Computed values

| compound | symmetry | method | remark | net magnetization [μB per atom] |
|---|---|---|---|---|
| MnIr₇ | #225 | optB86b-vdW | not the ground state | 0.29 |